With HSE06 on r2SCAN geometries, we obtain for a Ga atom (bonded to 4 O; 3.89 Å from the defect) at an O vacancy holding one H (charge -1; as H on metal; the missing O was bonded to 1 Ga and 3 Zn; nearest metals Zn at 2.0 Å, Ga at 2.2 Å, Zn at 2.5 Å, Zn at 2.5 Å and Zn at 2.7 Å) in low-density a-InGaZnO4 (ρ = 5.53 g/cm³) (remark: such values missed their lab check; a learned potential made the glass; it may ionize in a larger cell; metals trap two of the electrons, and in HSE06 such forms are almost never as stable as charge +1) a nuclear quadrupole coupling constant C_Q of ⁷¹Ga of 12.9 MHz.